{"formula": "Ge diffusion along the symmetric tilt grain boundary of hcp Ru with boundary plane (10-11) and tilt axis [1-210]", "xc": "PBEsol", "remark": "the same calculation in r2SCAN missed its lab check", "excess energy of Ge on a substitutional site over the most favorable Ge configuration there [eV]": 0.00, "relative stability of the Ge_Ru–V_Ru pair (energy above the most stable Ge state there) [eV]": 1.93}